First-principles data

crystal & space group & theory & theoretical band gap [eV] \\
\hline
ordered FeIn$_{0.25}$Al$_{0.75}$ & Pmmm & MS1 & 0.0 \\